First-principles data

[PBEsol (partly with r2SCAN force constants) + T-matrix] α-gallium nitride, B on the Ga site, charge-neutral (remark: not checked against measurements; from a small supercell, whose images affect the defect strongly): lowest resonance frequency in phonon scattering from the phase shifts, including broad resonances = 7.4 THz
[r2SCAN + T-matrix] ZB gallium arsenide, interstitial Mo, charge-neutral (remark: not checked against measurements): lowest resonance frequency in phonon scattering from the phase shifts, including broad resonances = 3.6 THz
[r2SCAN + T-matrix] 3C-silicon carbide, Br on the C site, charge state +1 (remark: not checked against measurements; the defect's scattering is probably a little low; a charged defect's resonance can depend on the cell's size): lowest resonance frequency in phonon scattering from the phase shifts, including broad resonances = 4.4 THz
[HSE06 (partly with r2SCAN force constants) + T-matrix] α-beryllium oxide, Mg on the Be site, charge-neutral (remark: not checked against measurements): lowest resonance frequency in phonon scattering from the phase shifts, including broad resonances = 6.8 THz
[r2SCAN + T-matrix] monoclinic gallium oxide, O vacancy, threefold-coordinated O site with two octahedral Ga neighbors, +2 charge state (remark: not checked against measurements; the defect's scattering is probably a little low; a charged defect's resonance can depend on the cell's size; a lower structure may have been missed; this charge state may not be the stable one): lowest resonance frequency in phonon scattering from the phase shifts, including broad resonances = 2.0 THz
[HSE06 (partly with r2SCAN force constants) + T-matrix] alpha-germanium, interstitial Na, charge state +1 (remark: not checked against measurements): lowest resonance frequency in phonon scattering from the phase shifts, including broad resonances = 3.8 THz
[PBEsol (partly with r2SCAN force constants) + T-matrix] zinc-blende indium phosphide, interstitial Mg, charge state +2 (remark: not checked against measurements; the defect's scattering is probably a little low; a charged defect's resonance can depend on the cell's size): lowest resonance frequency in phonon scattering from the phase shifts, including broad resonances = 2.2 THz
[PBEsol (partly with r2SCAN force constants) + T-matrix] diamond (carbon), interstitial Na, charge state +1 (remark: not checked against measurements; from a small supercell, whose images affect the defect strongly): lowest resonance frequency in phonon scattering from the phase shifts, including broad resonances = 12 THz
[r2SCAN + T-matrix] B3 aluminum phosphide, Sb on the Al site, charge state +2 (remark: not checked against measurements; the defect's scattering is probably a little low; a charged defect's resonance can depend on the cell's size): lowest resonance frequency in phonon scattering from the phase shifts, including broad resonances = 2.9 THz
[HSE06 (partly with r2SCAN force constants) + T-matrix] monoclinic HfO2 [P21/c], Na on Hf's site, charge -3 (remark: not checked against measurements; the defect's scattering is probably a little low; a charged defect's resonance can depend on the cell's size; the host's anharmonic force constants fit less well than usual): lowest resonance frequency in phonon scattering from the phase shifts, including broad resonances = 4.3 THz
[PBEsol (partly with r2SCAN force constants) + T-matrix] wurtzite aluminum nitride [P6_3mc], As on the N site, charge-neutral (remark: not checked against measurements): lowest resonance frequency in phonon scattering from the phase shifts, including broad resonances = 3.6 THz
[PBEsol (partly with r2SCAN force constants) + T-matrix] ZnInGaO4 [R3m], Br on O's site, ordered model, (1 Ga + 3 Zn)-coordinated O site, charge +1 (remark: not checked against measurements; the defect's scattering is probably a little low; a charged defect's resonance can depend on the cell's size; the real, disordered material conducts heat much less well): lowest resonance frequency in phonon scattering from the phase shifts, including broad resonances = 2.0 THz
[HSE06 (partly with r2SCAN force constants) + T-matrix] bixbyite indium oxide [Ia-3], interstitial B, charge state +3 (remark: not checked against measurements; the defect's scattering is probably a little low; a charged defect's resonance can depend on the cell's size): lowest resonance frequency in phonon scattering from the phase shifts, including broad resonances = 2.8 THz
[r2SCAN + T-matrix] alpha-Al2O3 [R-3c], interstitial P, charge -1 (remark: not checked against measurements; the defect's scattering is probably a little low; a charged defect's resonance can depend on the cell's size): lowest resonance frequency in phonon scattering from the phase shifts, including broad resonances = 4.1 THz
[PBEsol (partly with r2SCAN force constants) + T-matrix] β-silicon nitride, Sb on the Si site, -1 charge state, Sb relaxes to an interstitial-like position next to the vacated site (remark: not checked against measurements; the defect's scattering is probably a little low; a charged defect's resonance can depend on the cell's size; this method makes the pure crystal's conductivity far too high): lowest resonance frequency in phonon scattering from the phase shifts, including broad resonances = 3.1 THz
[r2SCAN + T-matrix] c-silicon, Br at a substitutional site, charge state +1 (remark: not checked against measurements; rough, as its electronic state depends on the k-points): lowest resonance frequency in phonon scattering from the phase shifts, including broad resonances = 2.0 THz